Relaxed structures from a DFT study of N2O adsorbed on Ir(111) precovered with 2.9 PF3 per nm²

They can include metastable forms and reference structures, such as a clean host or a free molecule. Learned potentials proposed many of the starting structures, and made any amorphous part.

A slab (F9Ir96N2OP3), relaxed in rev-vdW-DF2 with the first 64 atoms held:
111
Lattice="10.9144 0 0 -5.4572 9.4522 0 0 0 27.5" pbc="T T F"
Ir 1.364 0.788 6
Ir 4.093 0.788 6
Ir 6.822 0.788 6
Ir 9.55 0.788 6
Ir 0 3.151 6
Ir 2.729 3.151 6
Ir 5.457 3.151 6
Ir 8.186 3.151 6
Ir -1.364 5.514 6
Ir 1.364 5.514 6
Ir 4.093 5.514 6
Ir 6.822 5.514 6
Ir -2.729 7.877 6
Ir 0 7.877 6
Ir 2.729 7.877 6
Ir 5.457 7.877 6
Ir 0 0 8.228
Ir 2.729 0 8.228
Ir 5.457 0 8.228
Ir 8.186 0 8.228
Ir -1.364 2.363 8.228
Ir 1.364 2.363 8.228
Ir 4.093 2.363 8.228
Ir 6.822 2.363 8.228
Ir -2.729 4.726 8.228
Ir 0 4.726 8.228
Ir 2.729 4.726 8.228
Ir 5.457 4.726 8.228
Ir -4.093 7.089 8.228
Ir -1.364 7.089 8.228
Ir 1.364 7.089 8.228
Ir 4.093 7.089 8.228
Ir 0 1.575 10.456
Ir 2.729 1.575 10.456
Ir 5.457 1.575 10.456
Ir 8.186 1.575 10.456
Ir -1.364 3.938 10.456
Ir 1.364 3.938 10.456
Ir 4.093 3.938 10.456
Ir 6.822 3.938 10.456
Ir -2.729 6.301 10.456
Ir 0 6.301 10.456
Ir 2.729 6.301 10.456
Ir 5.457 6.301 10.456
Ir -4.093 8.665 10.456
Ir -1.364 8.665 10.456
Ir 1.364 8.665 10.456
Ir 4.093 8.665 10.456
Ir 1.364 0.788 12.684
Ir 4.093 0.788 12.684
Ir 6.822 0.788 12.684
Ir 9.55 0.788 12.684
Ir 0 3.151 12.684
Ir 2.729 3.151 12.684
Ir 5.457 3.151 12.684
Ir 8.186 3.151 12.684
Ir -1.364 5.514 12.684
Ir 1.364 5.514 12.684
Ir 4.093 5.514 12.684
Ir 6.822 5.514 12.684
Ir -2.729 7.877 12.684
Ir 0 7.877 12.684
Ir 2.729 7.877 12.684
Ir 5.457 7.877 12.684
Ir 2.727 0.004 14.939
Ir 8.191 0.006 14.903
Ir 1.378 2.36 14.905
Ir 4.092 2.36 14.9
Ir 6.835 2.36 14.903
Ir 9.542 2.354 14.902
Ir -2.728 4.733 14.898
Ir -0.001 4.723 14.884
Ir 2.733 4.736 14.906
Ir 5.464 4.725 14.884
Ir -4.082 7.091 14.932
Ir -1.376 7.081 14.909
Ir 1.377 7.082 14.905
Ir 4.086 7.082 14.913
Ir 0.004 9.442 14.891
Ir 5.465 9.434 14.913
Ir -0.009 1.587 17.045
Ir 5.459 1.56 17.062
Ir -1.341 3.927 17.054
Ir 1.355 3.93 17.063
Ir 4.107 3.912 17.061
Ir 6.801 3.937 17.06
Ir 0.013 6.279 17.064
Ir 5.46 6.273 17.065
Ir -1.311 8.643 17.064
Ir -4.112 8.666 17.132
Ir 1.354 8.658 17.062
Ir 4.094 8.654 17.061
Ir 2.745 1.557 17.187
Ir 8.185 1.567 17.292
Ir -2.71 6.276 17.294
Ir 2.741 6.28 17.296
N 2.527 1.294 19.145
O -4.138 8.834 19.184
P 8.181 1.554 19.451
P -2.611 6.189 19.457
P 2.755 6.239 19.456
N 1.958 0.436 19.769
F -1.853 4.973 20.113
F 7.701 0.263 20.206
F 9.529 1.78 20.22
F 7.295 2.597 20.22
F 3.028 4.88 20.189
F 1.46 6.662 20.236
F 3.793 7.127 20.226
F -1.886 7.33 20.246
F 6.981 6.093 20.289

A slab (F9Ir96N2OP3), relaxed in rev-vdW-DF2 with the first 64 atoms held:
111
Lattice="10.9144 0 0 -5.4572 9.4522 0 0 0 27.5" pbc="T T F"
Ir 1.364 0.788 6
Ir 4.093 0.788 6
Ir 6.822 0.788 6
Ir 9.55 0.788 6
Ir 0 3.151 6
Ir 2.729 3.151 6
Ir 5.457 3.151 6
Ir 8.186 3.151 6
Ir -1.364 5.514 6
Ir 1.364 5.514 6
Ir 4.093 5.514 6
Ir 6.822 5.514 6
Ir -2.729 7.877 6
Ir 0 7.877 6
Ir 2.729 7.877 6
Ir 5.457 7.877 6
Ir 0 0 8.228
Ir 2.729 0 8.228
Ir 5.457 0 8.228
Ir 8.186 0 8.228
Ir -1.364 2.363 8.228
Ir 1.364 2.363 8.228
Ir 4.093 2.363 8.228
Ir 6.822 2.363 8.228
Ir -2.729 4.726 8.228
Ir 0 4.726 8.228
Ir 2.729 4.726 8.228
Ir 5.457 4.726 8.228
Ir -4.093 7.089 8.228
Ir -1.364 7.089 8.228
Ir 1.364 7.089 8.228
Ir 4.093 7.089 8.228
Ir 0 1.575 10.456
Ir 2.729 1.575 10.456
Ir 5.457 1.575 10.456
Ir 8.186 1.575 10.456
Ir -1.364 3.938 10.456
Ir 1.364 3.938 10.456
Ir 4.093 3.938 10.456
Ir 6.822 3.938 10.456
Ir -2.729 6.301 10.456
Ir 0 6.301 10.456
Ir 2.729 6.301 10.456
Ir 5.457 6.301 10.456
Ir -4.093 8.665 10.456
Ir -1.364 8.665 10.456
Ir 1.364 8.665 10.456
Ir 4.093 8.665 10.456
Ir 1.364 0.788 12.684
Ir 4.093 0.788 12.684
Ir 6.822 0.788 12.684
Ir 9.55 0.788 12.684
Ir 0 3.151 12.684
Ir 2.729 3.151 12.684
Ir 5.457 3.151 12.684
Ir 8.186 3.151 12.684
Ir -1.364 5.514 12.684
Ir 1.364 5.514 12.684
Ir 4.093 5.514 12.684
Ir 6.822 5.514 12.684
Ir -2.729 7.877 12.684
Ir 0 7.877 12.684
Ir 2.729 7.877 12.684
Ir 5.457 7.877 12.684
Ir 2.727 0.004 14.937
Ir 5.458 -0.001 14.878
Ir 8.193 0.006 14.903
Ir 1.376 2.357 14.913
Ir 4.093 2.353 14.902
Ir 6.832 2.356 14.907
Ir 9.551 2.354 14.91
Ir -2.718 4.722 14.879
Ir 0.006 4.733 14.909
Ir 2.731 4.722 14.884
Ir 5.464 4.724 14.897
Ir -1.355 7.09 14.907
Ir 1.357 7.085 14.909
Ir 4.097 7.085 14.906
Ir 6.817 7.087 14.94
Ir -5.434 9.45 14.91
Ir 4.081 8.663 17.049
Ir 0.008 1.584 17.067
Ir 5.471 1.57 17.06
Ir -1.359 3.942 17.065
Ir 1.389 3.936 17.064
Ir 6.836 3.942 17.06
Ir 4.104 3.962 17.06
Ir -2.688 6.268 17.06
Ir 2.752 6.292 17.067
Ir -4.097 8.664 17.131
Ir -1.327 8.662 17.065
Ir 1.367 8.673 17.065
Ir 5.48 6.291 17.187
Ir 2.753 1.588 17.304
Ir 8.195 1.578 17.302
Ir 0.026 6.299 17.307
N 5.624 6.572 19.156
O -4.143 8.519 19.181
P 8.218 1.556 19.459
P 2.825 1.709 19.466
P 0.009 6.299 19.463
N 6.143 7.469 19.771
F 3.544 2.949 20.112
F 8.953 0.387 20.202
F 6.855 1.502 20.236
F 8.87 2.762 20.226
F 0.647 5.087 20.23
F -1.365 6.35 20.217
F 0.735 7.462 20.23
F 3.56 0.588 20.275
F 1.488 1.784 20.277

A slab (F9Ir96N2OP3), relaxed in rev-vdW-DF2 with the first 64 atoms held:
111
Lattice="10.9144 0 0 -5.4572 9.4522 0 0 0 27.5" pbc="T T F"
Ir 1.364 0.788 6
Ir 4.093 0.788 6
Ir 6.822 0.788 6
Ir 9.55 0.788 6
Ir 0 3.151 6
Ir 2.729 3.151 6
Ir 5.457 3.151 6
Ir 8.186 3.151 6
Ir -1.364 5.514 6
Ir 1.364 5.514 6
Ir 4.093 5.514 6
Ir 6.822 5.514 6
Ir -2.729 7.877 6
Ir 0 7.877 6
Ir 2.729 7.877 6
Ir 5.457 7.877 6
Ir 0 0 8.228
Ir 2.729 0 8.228
Ir 5.457 0 8.228
Ir 8.186 0 8.228
Ir -1.364 2.363 8.228
Ir 1.364 2.363 8.228
Ir 4.093 2.363 8.228
Ir 6.822 2.363 8.228
Ir -2.729 4.726 8.228
Ir 0 4.726 8.228
Ir 2.729 4.726 8.228
Ir 5.457 4.726 8.228
Ir -4.093 7.089 8.228
Ir -1.364 7.089 8.228
Ir 1.364 7.089 8.228
Ir 4.093 7.089 8.228
Ir 0 1.575 10.456
Ir 2.729 1.575 10.456
Ir 5.457 1.575 10.456
Ir 8.186 1.575 10.456
Ir -1.364 3.938 10.456
Ir 1.364 3.938 10.456
Ir 4.093 3.938 10.456
Ir 6.822 3.938 10.456
Ir -2.729 6.301 10.456
Ir 0 6.301 10.456
Ir 2.729 6.301 10.456
Ir 5.457 6.301 10.456
Ir -4.093 8.665 10.456
Ir -1.364 8.665 10.456
Ir 1.364 8.665 10.456
Ir 4.093 8.665 10.456
Ir 1.364 0.788 12.684
Ir 4.093 0.788 12.684
Ir 6.822 0.788 12.684
Ir 9.55 0.788 12.684
Ir 0 3.151 12.684
Ir 2.729 3.151 12.684
Ir 5.457 3.151 12.684
Ir 8.186 3.151 12.684
Ir -1.364 5.514 12.684
Ir 1.364 5.514 12.684
Ir 4.093 5.514 12.684
Ir 6.822 5.514 12.684
Ir -2.729 7.877 12.684
Ir 0 7.877 12.684
Ir 2.729 7.877 12.684
Ir 5.457 7.877 12.684
Ir 2.726 0.008 14.937
Ir -1.355 2.357 14.886
Ir 1.372 2.354 14.907
Ir 4.096 2.357 14.892
Ir 6.824 2.374 14.902
Ir -0.002 4.737 14.906
Ir 2.735 4.728 14.892
Ir 5.472 4.722 14.903
Ir 8.177 4.718 14.902
Ir -4.088 7.097 14.912
Ir -1.357 7.074 14.901
Ir 1.361 7.077 14.904
Ir 4.095 7.099 14.915
Ir 0.012 9.449 14.886
Ir 2.739 9.443 14.901
Ir 5.461 9.429 14.936
Ir -0.02 1.601 17.058
Ir 5.465 1.554 17.053
Ir 8.196 1.568 17.063
Ir -1.352 3.915 17.058
Ir 1.385 3.922 17.069
Ir 4.076 3.929 17.063
Ir -2.723 6.29 17.058
Ir 2.752 6.271 17.063
Ir 5.465 6.28 17.067
Ir -4.071 8.646 17.133
Ir -1.312 8.643 17.054
Ir 1.356 8.669 17.056
Ir 2.744 1.56 17.181
Ir 6.825 3.924 17.295
Ir 0.017 6.282 17.301
Ir 4.087 8.655 17.297
N 2.61 1.26 19.147
O -3.904 8.708 19.182
P 6.774 3.911 19.454
P 0.013 6.261 19.459
P 3.955 8.694 19.458
N 2.131 0.348 19.768
F 2.521 8.737 20.111
F 10.033 0.442 20.249
F 7.783 2.996 20.234
F 5.457 3.466 20.18
F -0.863 5.195 20.211
F 7.023 5.25 20.23
F 1.362 6.013 20.222
F -0.463 7.537 20.236
F 4.536 7.502 20.29

A slab (F9Ir96N2OP3), relaxed in rev-vdW-DF2 with the first 64 atoms held:
111
Lattice="10.9144 0 0 -5.4572 9.4522 0 0 0 27.5" pbc="T T F"
Ir 1.364 0.788 6
Ir 4.093 0.788 6
Ir 6.822 0.788 6
Ir 9.55 0.788 6
Ir 0 3.151 6
Ir 2.729 3.151 6
Ir 5.457 3.151 6
Ir 8.186 3.151 6
Ir -1.364 5.514 6
Ir 1.364 5.514 6
Ir 4.093 5.514 6
Ir 6.822 5.514 6
Ir -2.729 7.877 6
Ir 0 7.877 6
Ir 2.729 7.877 6
Ir 5.457 7.877 6
Ir 0 0 8.228
Ir 2.729 0 8.228
Ir 5.457 0 8.228
Ir 8.186 0 8.228
Ir -1.364 2.363 8.228
Ir 1.364 2.363 8.228
Ir 4.093 2.363 8.228
Ir 6.822 2.363 8.228
Ir -2.729 4.726 8.228
Ir 0 4.726 8.228
Ir 2.729 4.726 8.228
Ir 5.457 4.726 8.228
Ir -4.093 7.089 8.228
Ir -1.364 7.089 8.228
Ir 1.364 7.089 8.228
Ir 4.093 7.089 8.228
Ir 0 1.575 10.456
Ir 2.729 1.575 10.456
Ir 5.457 1.575 10.456
Ir 8.186 1.575 10.456
Ir -1.364 3.938 10.456
Ir 1.364 3.938 10.456
Ir 4.093 3.938 10.456
Ir 6.822 3.938 10.456
Ir -2.729 6.301 10.456
Ir 0 6.301 10.456
Ir 2.729 6.301 10.456
Ir 5.457 6.301 10.456
Ir -4.093 8.665 10.456
Ir -1.364 8.665 10.456
Ir 1.364 8.665 10.456
Ir 4.093 8.665 10.456
Ir 1.364 0.788 12.684
Ir 4.093 0.788 12.684
Ir 6.822 0.788 12.684
Ir 9.55 0.788 12.684
Ir 0 3.151 12.684
Ir 2.729 3.151 12.684
Ir 5.457 3.151 12.684
Ir 8.186 3.151 12.684
Ir -1.364 5.514 12.684
Ir 1.364 5.514 12.684
Ir 4.093 5.514 12.684
Ir 6.822 5.514 12.684
Ir -2.729 7.877 12.684
Ir 0 7.877 12.684
Ir 2.729 7.877 12.684
Ir 5.457 7.877 12.684
Ir 2.736 0.003 14.896
Ir -1.362 2.375 14.904
Ir 1.371 2.36 14.899
Ir 4.087 2.357 14.938
Ir 6.826 2.366 14.889
Ir -2.721 4.723 14.902
Ir -0.001 4.719 14.902
Ir 2.749 4.726 14.919
Ir 5.458 4.732 14.934
Ir -1.361 7.087 14.883
Ir 1.373 7.097 14.911
Ir 4.106 7.083 14.906
Ir 6.819 7.077 14.899
Ir 0.014 9.447 14.899
Ir 2.725 9.443 14.909
Ir -5.457 9.45 14.894
Ir 1.359 3.957 17.049
Ir 0.009 1.556 17.066
Ir 5.507 1.57 17.06
Ir 8.2 1.574 17.063
Ir 4.097 3.935 17.126
Ir 6.84 3.917 17.064
Ir -2.706 6.319 17.062
Ir -0.003 6.305 17.06
Ir 2.728 6.297 17.066
Ir -1.366 8.65 17.057
Ir -4.076 8.685 17.055
Ir 4.12 8.678 17.067
Ir 2.74 1.571 17.185
Ir -1.357 3.938 17.307
Ir 5.475 6.32 17.303
Ir 1.373 8.66 17.3
N 2.903 1.841 19.153
O 4.014 3.806 19.183
P -1.307 3.93 19.464
P 5.557 6.43 19.465
P 1.349 8.685 19.459
N 3.409 2.744 19.767
F 6.291 7.659 20.116
F 5.758 0.134 20.201
F 8.599 3.017 20.246
F 0.011 3.494 20.194
F -1.561 5.272 20.237
F 1.088 7.345 20.233
F 2.635 9.152 20.23
F 6.28 5.297 20.269
F 4.225 6.514 20.285

A slab (F9Ir96N2OP3), relaxed in rev-vdW-DF2 with the first 64 atoms held:
111
Lattice="10.9144 0 0 -5.4572 9.4522 0 0 0 27.5" pbc="T T F"
Ir 1.364 0.788 6
Ir 4.093 0.788 6
Ir 6.822 0.788 6
Ir 9.55 0.788 6
Ir 0 3.151 6
Ir 2.729 3.151 6
Ir 5.457 3.151 6
Ir 8.186 3.151 6
Ir -1.364 5.514 6
Ir 1.364 5.514 6
Ir 4.093 5.514 6
Ir 6.822 5.514 6
Ir -2.729 7.877 6
Ir 0 7.877 6
Ir 2.729 7.877 6
Ir 5.457 7.877 6
Ir 0 0 8.228
Ir 2.729 0 8.228
Ir 5.457 0 8.228
Ir 8.186 0 8.228
Ir -1.364 2.363 8.228
Ir 1.364 2.363 8.228
Ir 4.093 2.363 8.228
Ir 6.822 2.363 8.228
Ir -2.729 4.726 8.228
Ir 0 4.726 8.228
Ir 2.729 4.726 8.228
Ir 5.457 4.726 8.228
Ir -4.093 7.089 8.228
Ir -1.364 7.089 8.228
Ir 1.364 7.089 8.228
Ir 4.093 7.089 8.228
Ir 0 1.575 10.456
Ir 2.729 1.575 10.456
Ir 5.457 1.575 10.456
Ir 8.186 1.575 10.456
Ir -1.364 3.938 10.456
Ir 1.364 3.938 10.456
Ir 4.093 3.938 10.456
Ir 6.822 3.938 10.456
Ir -2.729 6.301 10.456
Ir 0 6.301 10.456
Ir 2.729 6.301 10.456
Ir 5.457 6.301 10.456
Ir -4.093 8.665 10.456
Ir -1.364 8.665 10.456
Ir 1.364 8.665 10.456
Ir 4.093 8.665 10.456
Ir 1.364 0.788 12.684
Ir 4.093 0.788 12.684
Ir 6.822 0.788 12.684
Ir 9.55 0.788 12.684
Ir 0 3.151 12.684
Ir 2.729 3.151 12.684
Ir 5.457 3.151 12.684
Ir 8.186 3.151 12.684
Ir -1.364 5.514 12.684
Ir 1.364 5.514 12.684
Ir 4.093 5.514 12.684
Ir 6.822 5.514 12.684
Ir -2.729 7.877 12.684
Ir 0 7.877 12.684
Ir 2.729 7.877 12.684
Ir 5.457 7.877 12.684
Ir -1.353 2.362 14.892
Ir 1.365 2.372 14.909
Ir 4.089 2.365 14.887
Ir 6.831 2.362 14.896
Ir -2.718 4.74 14.911
Ir 0.009 4.721 14.909
Ir 2.721 4.72 14.911
Ir 5.459 4.732 14.896
Ir -4.083 7.084 14.908
Ir -1.371 7.074 14.912
Ir 1.371 7.08 14.893
Ir 4.099 7.097 14.913
Ir -2.733 9.447 14.897
Ir 0.005 9.443 14.896
Ir 2.746 9.443 14.91
Ir 5.453 9.442 14.915
Ir 0.005 1.576 17.066
Ir 2.757 1.553 17.067
Ir 5.463 1.571 17.08
Ir 8.187 1.586 17.072
Ir -1.364 3.913 17.07
Ir 4.126 3.924 17.07
Ir 6.821 3.915 17.063
Ir 0.027 6.312 17.07
Ir 2.733 6.299 17.067
Ir 5.461 6.268 17.067
Ir -4.068 8.68 17.069
Ir -1.345 8.675 17.069
Ir 1.351 8.66 17.068
Ir 1.378 3.93 17.309
Ir -2.721 6.298 17.303
Ir 4.099 8.66 17.3
P 1.406 3.901 19.465
P -2.735 6.334 19.458
P 4.104 8.608 19.454
F 2.431 2.972 20.205
F 0.112 3.469 20.241
F 1.707 5.232 20.243
F 7.26 5.328 20.242
F -1.399 6.072 20.244
F 4.648 7.329 20.191
F -3.169 7.649 20.204
F 2.743 8.735 20.232
F 10.381 0.233 20.25
N 5.687 1.956 20.512
N 6.809 2.136 20.516
O 7.984 2.321 20.487

A slab (F9Ir96N2OP3), relaxed in rev-vdW-DF2 with the first 64 atoms held:
111
Lattice="10.9144 0 0 -5.4572 9.4522 0 0 0 30" pbc="T T F"
Ir 1.364 0.788 6
Ir 4.093 0.788 6
Ir 6.822 0.788 6
Ir 9.55 0.788 6
Ir 0 3.151 6
Ir 2.729 3.151 6
Ir 5.457 3.151 6
Ir 8.186 3.151 6
Ir -1.364 5.514 6
Ir 1.364 5.514 6
Ir 4.093 5.514 6
Ir 6.822 5.514 6
Ir -2.729 7.877 6
Ir 0 7.877 6
Ir 2.729 7.877 6
Ir 5.457 7.877 6
Ir 0 0 8.228
Ir 2.729 0 8.228
Ir 5.457 0 8.228
Ir 8.186 0 8.228
Ir -1.364 2.363 8.228
Ir 1.364 2.363 8.228
Ir 4.093 2.363 8.228
Ir 6.822 2.363 8.228
Ir -2.729 4.726 8.228
Ir 0 4.726 8.228
Ir 2.729 4.726 8.228
Ir 5.457 4.726 8.228
Ir -4.093 7.089 8.228
Ir -1.364 7.089 8.228
Ir 1.364 7.089 8.228
Ir 4.093 7.089 8.228
Ir 0 1.575 10.456
Ir 2.729 1.575 10.456
Ir 5.457 1.575 10.456
Ir 8.186 1.575 10.456
Ir -1.364 3.938 10.456
Ir 1.364 3.938 10.456
Ir 4.093 3.938 10.456
Ir 6.822 3.938 10.456
Ir -2.729 6.301 10.456
Ir 0 6.301 10.456
Ir 2.729 6.301 10.456
Ir 5.457 6.301 10.456
Ir -4.093 8.665 10.456
Ir -1.364 8.665 10.456
Ir 1.364 8.665 10.456
Ir 4.093 8.665 10.456
Ir 1.364 0.788 12.684
Ir 4.093 0.788 12.684
Ir 6.822 0.788 12.684
Ir 9.55 0.788 12.684
Ir 0 3.151 12.684
Ir 2.729 3.151 12.684
Ir 5.457 3.151 12.684
Ir 8.186 3.151 12.684
Ir -1.364 5.514 12.684
Ir 1.364 5.514 12.684
Ir 4.093 5.514 12.684
Ir 6.822 5.514 12.684
Ir -2.729 7.877 12.684
Ir 0 7.877 12.684
Ir 2.729 7.877 12.684
Ir 5.457 7.877 12.684
Ir -1.356 2.373 14.913
Ir 1.367 2.364 14.892
Ir 4.091 2.36 14.896
Ir 6.834 2.365 14.887
Ir -2.715 4.722 14.909
Ir -0.003 4.717 14.912
Ir 2.727 4.738 14.912
Ir 5.464 4.735 14.897
Ir -4.091 7.098 14.918
Ir -1.361 7.082 14.893
Ir 1.376 7.073 14.909
Ir 4.089 7.08 14.911
Ir -5.445 9.441 14.915
Ir -2.739 9.44 14.909
Ir 0.001 9.444 14.899
Ir 2.744 9.448 14.898
Ir 0.022 1.57 17.071
Ir 2.749 1.588 17.069
Ir 5.47 1.568 17.071
Ir 8.176 1.559 17.069
Ir 1.387 3.912 17.067
Ir 4.122 3.909 17.073
Ir 6.809 3.924 17.071
Ir -2.708 6.296 17.067
Ir -0.007 6.312 17.07
Ir 5.479 6.275 17.069
Ir -1.327 8.661 17.072
Ir 1.368 8.68 17.072
Ir 4.086 8.677 17.068
Ir -1.353 3.928 17.3
Ir 2.742 6.295 17.293
Ir -4.075 8.659 17.297
P -1.404 3.915 19.454
P 2.737 6.29 19.45
P -4.024 8.675 19.454
F -1.285 2.549 20.219
F 8.249 4.479 20.201
F 2.637 4.925 20.218
F 3.973 6.884 20.225
F 1.611 7.068 20.22
F -3.968 7.308 20.231
F -5.206 9.337 20.247
F -2.835 9.392 20.188
F -0.308 4.712 20.252
N 5.511 4.425 21.722
N 5.829 5.143 22.543
O 6.163 5.896 23.401

A slab (F9Ir96P3), relaxed in rev-vdW-DF2 with the first 64 atoms held:
108
Lattice="10.9144 0 0 -5.4572 9.4522 0 0 0 27.5" pbc="T T F"
Ir 1.364 0.788 6
Ir 4.093 0.788 6
Ir 6.822 0.788 6
Ir 9.55 0.788 6
Ir 0 3.151 6
Ir 2.729 3.151 6
Ir 5.457 3.151 6
Ir 8.186 3.151 6
Ir -1.364 5.514 6
Ir 1.364 5.514 6
Ir 4.093 5.514 6
Ir 6.822 5.514 6
Ir -2.729 7.877 6
Ir 0 7.877 6
Ir 2.729 7.877 6
Ir 5.457 7.877 6
Ir 0 0 8.228
Ir 2.729 0 8.228
Ir 5.457 0 8.228
Ir 8.186 0 8.228
Ir -1.364 2.363 8.228
Ir 1.364 2.363 8.228
Ir 4.093 2.363 8.228
Ir 6.822 2.363 8.228
Ir -2.729 4.726 8.228
Ir 0 4.726 8.228
Ir 2.729 4.726 8.228
Ir 5.457 4.726 8.228
Ir -4.093 7.089 8.228
Ir -1.364 7.089 8.228
Ir 1.364 7.089 8.228
Ir 4.093 7.089 8.228
Ir 0 1.575 10.456
Ir 2.729 1.575 10.456
Ir 5.457 1.575 10.456
Ir 8.186 1.575 10.456
Ir -1.364 3.938 10.456
Ir 1.364 3.938 10.456
Ir 4.093 3.938 10.456
Ir 6.822 3.938 10.456
Ir -2.729 6.301 10.456
Ir 0 6.301 10.456
Ir 2.729 6.301 10.456
Ir 5.457 6.301 10.456
Ir -4.093 8.665 10.456
Ir -1.364 8.665 10.456
Ir 1.364 8.665 10.456
Ir 4.093 8.665 10.456
Ir 1.364 0.788 12.684
Ir 4.093 0.788 12.684
Ir 6.822 0.788 12.684
Ir 9.55 0.788 12.684
Ir 0 3.151 12.684
Ir 2.729 3.151 12.684
Ir 5.457 3.151 12.684
Ir 8.186 3.151 12.684
Ir -1.364 5.514 12.684
Ir 1.364 5.514 12.684
Ir 4.093 5.514 12.684
Ir 6.822 5.514 12.684
Ir -2.729 7.877 12.684
Ir 0 7.877 12.684
Ir 2.729 7.877 12.684
Ir 5.457 7.877 12.684
Ir 0.005 0.005 14.887
Ir 2.736 0.011 14.914
Ir 8.188 0.009 14.912
Ir 1.373 2.358 14.915
Ir 4.087 2.35 14.913
Ir 6.832 2.352 14.912
Ir 9.548 2.357 14.916
Ir -2.715 4.718 14.887
Ir 0.004 4.731 14.916
Ir 2.726 4.719 14.887
Ir 5.461 4.713 14.896
Ir -4.08 7.093 14.896
Ir -1.349 7.086 14.912
Ir 1.358 7.083 14.913
Ir 4.088 7.092 14.899
Ir 0.006 9.448 14.886
Ir 0.012 1.559 17.068
Ir 5.469 1.563 17.069
Ir -1.365 3.942 17.067
Ir 1.388 3.932 17.068
Ir 4.109 3.955 17.069
Ir 6.825 3.952 17.073
Ir -2.741 6.292 17.068
Ir 2.767 6.293 17.073
Ir 5.473 6.292 17.075
Ir -4.099 8.644 17.073
Ir 4.12 8.634 17.068
Ir -1.343 8.655 17.069
Ir 1.369 8.665 17.071
Ir 2.743 1.565 17.303
Ir 8.199 1.569 17.303
Ir 0.016 6.293 17.303
P 2.738 1.561 19.457
P 8.204 1.569 19.457
P 0.018 6.286 19.457
F 3.4 0.358 20.223
F 8.868 0.37 20.225
F 1.365 1.581 20.224
F 6.835 1.596 20.228
F 3.442 2.732 20.23
F 8.915 2.744 20.223
F 0.679 5.081 20.22
F -1.348 6.315 20.23
F 0.734 7.456 20.227
